Calculated properties

MS2 gives WMoO$_6$ (P4mm) a theoretical minimum direct energy gap of 0.334 eV. GFN1-xTB (tight binding) predicts that W$_4$S$_3$Se$_5$ (P3m1) (+2% (0001) biaxial strain, out-of-plane dimension fixed) has a theoretical energy band gap of 1.08 eV. PET-OMat-S (machine-learned potential) gives Mg$_2$WB$_6$ (P6/mmm) (+2% (0001) biaxial strain, out-of-plane dimension fixed) a ΔE vs. the undeformed cell of 13.55 meV per atom and a mean biaxial stress (tension positive) of 10.85 GPa. PBE predicts that ZrMoN$_2$ (P$\bar{3}$m1) has a theoretical energy band gap of 0.00 eV. PBEsol predicts that B1 indium nitride has a Θ$_D$ (elastic) of 499.3 K. In experiments on InN (P63mc), the Debye temperature is 660 K (calorimetric, fit over narrow temperature range, heat capacity Debye fit). PBE predicts that an ultrathin sheet of titanium diselenide (TiSe$_2$) (biaxially strained in plane by +2%) has a ΔE vs. the undeformed cell of 4.684 meV per atom and an avg. in-plane σ$_{2D}$ (tension > 0) of 1.392 N/m. r2SCAN predicts that HfZrSn$_2$S$_8$ (C2/m) (+0.5% uniaxial deformation along [010]) has an orientationally averaged effective hole mass (harmonic average) of 0.754 m0, a ΔE vs. the undeformed cell of 0.118 meV per atom and a σ$_{uniaxial}$ (tensile > 0) of 0.371 GPa. PBE predicts that CoAl$_2$ (P$\bar{3}$m1) (at 4 GPa) has a mean density of states in a window of roughly ±0.2 eV centred on E$_F$ of 0.588 states/eV per atom, a spin polarization around the Fermi energy of -2.62 % and a highest spin magnetic moment among all atomic sites of 0.461 Bohr magnetons.